First-principles data

DD-r²SCANH predicts that Dy12TiSi11O41 (Cm) (remark: 4f levels left out) has a calculated Eg of 6.6 eV.

r²SCAN+rVV10 predicts that VO2F (P212121) has a calculated Eg of 2.0 eV.

HSE06 hybrid DFT predicts that ZnTaNbO6 (Pbcn) has a calculated Eg of 4.4 eV.

r2SCAN meta-GGA predicts that TiNi6Pt4ZnAl8 (P4/mmm) has a calculated Eg of 0.0 eV.

HSE06 hybrid DFT gives 10H-ZnS (P63mc) a calculated Eg of 3.3 eV. In the lab, ZnS (phase not stated) shows a band gap of 3.66 eV (300 K, direct).

r²SCAN+rVV10 predicts that MgRu3Os3Al2Si7 (P-1) has a calculated Eg of 0.4 eV.

G0W0 with spin-orbit coupling gives Li2GaAlO4 (R-3m) a calculated Eg of 7.7 eV.

G0W0 with spin-orbit coupling predicts that Be2B7N7Te2 (P3) has a calculated Eg of 3.0 eV.